Task: estimate the DFT-r2SCAN result for an In atom (bonded to 5 O; 2.74 Å from the defect) at interstitial H (charge -1; as a hydroxyl; nearest metals Ga at 2.3 Å, In at 2.4 Å, In at 2.6 Å, Zn at 2.7 Å and In at 2.7 Å) in amorphous phase of In-Ga-Zn-O with 4:1:1 cation stoichiometry (remark: not checked against measurements; a learned potential made the glass; metals trap two of the electrons, and in HSE06 such forms are almost never as stable as charge +1; without the cell's charged background, about 0.2 eV higher per unit of positive charge; with the core hole its sign may differ).
Answer: In 1s BE shift (initial state only) vs. mean In BE of the defect-free film -0.21 eV and In 1s binding energy shift without final-state effects, relative to the same atom in the absence of the defect 0.02 eV